NiPt5Ag2 in I4/mmm was studied in r²SCAN, where its log moment slope with log volume equals 0.86 and its hydrostatic bulk modulus equals 200 GPa.